DFT results

Q: What does HSE06+D3 give for BiSeCl (P21/m)?
A: The ⟨dNN⟩ (Cl site, 3-fold coordination) is 2.946 Å.